clean Mo(110) vs. a-Si3N4 bearing 4.3 NH2/nm² and 4.3 NH/nm², initial uptake of MoCl5 after the inhibitor pinacolborane (100 Pa; a layer with a one-molecule gap in each cell wherever it stays), precursor supplied at 10 Pa | transition-state theory on optB88-vdW//r2SCAN+rVV10 (no better than guessing on published processes) (remark: r2SCAN+rVV10 missed its lab check on sticking probabilities; first steps on ideal surfaces, not a film's selectivity; one patch of a glass that a learned potential made; the slab has a lower form; this approach missed its lab check on selectivity; uptake on Mo(110) is rough; uptake on Si3N4 may be too high) | log10 of the uptake rate on Mo(110) over that on Si3N4 (250 °C): 0.0 | log10 of the uptake rate on Mo(110) over that on Si3N4 (400 °C): 0.0 | log10 of the uptake rate on Mo(110) over that on Si3N4 (550 °C): 0.4